{"compound": "K2SnSe2", "space_group": "P21/c", "system": "As on Se's site", "method": "the study of a defect (r²SCAN+rVV10, against HSE06's band edges, with one trapped carrier's self-interaction removed)", "defect formation enthalpy at mid-gap EF under the growth conditions most favourable to the defect [eV]": 0.41}
{"compound": "Ca₂Mg₂Al₁₅", "space_group": "R-3m, No. 166", "method": "DFT (r2SCAN)", "density ρ [g/cm³]": 2.48, "energy relative to competing phases [meV per atom]": 19, "cohesive energy (E_coh) [eV per atom]": 3.33, "density of states at the Fermi level [per eV per atom]": 0.35}
{"compound": "lanthanum oxytelluride (La₂O₂Te)", "space_group": "I4/mmm, No. 139", "method": "DFT (r2SCAN)", "crystal elongation from the Wulff construction": 1, "flatness of the equilibrium crystal shape": 1.35, "Wulff-averaged surface energy [J/m^2]": 0.72, "E_form (5 nm NP) [eV per atom]": -3.167, "Wulff crystal sphericity": 0.90, "{001} Wulff area fraction [%]": 7}
{"compound": "Ni8Ir", "space_group": "I4/mmm", "method": "DFT (r2SCAN)", "largest atomic magnetic moment [μB]": 0.90, "μ_0M_s [T]": 0.85, "unsigned degree of spin polarisation at EF [%]": 69, "ferromagnetic stabilization energy relative to the lowest competing magnetic order [meV per magnetic atom]": 80}